DFT results

compound, space group, case, method, remark, surface energy [J/m²]
SbTe3, Cmcm, (010)-oriented surface, r²SCAN+D4, perhaps lowered by a distortion, 0.16
WCo5, P63/mmc, (0001) surface, r2SCAN, -, 2.37
CaO6Sc4, C2/m, (001)-oriented surface, r2SCAN, -, 1.35
B2Co2U, I4/mmm, "(112)-oriented surface, spin polarisation off", PBEsol, -, 2.39
CLa3Si3Th2, P63/mcm, (10-10)-oriented surface, r2SCAN, -, 1.10
C2HgSb2Zr3, R-3m, "(0001)-oriented surface, alternative slab cut", r2SCAN, -, 0.23
CaNaSiTe3, C2/m, (11-2)-oriented surface, r2SCAN, perhaps lowered by a distortion, 0.36
Hf9Mg6N16, C2/m, (311)-oriented surface, r2SCAN, -, 1.38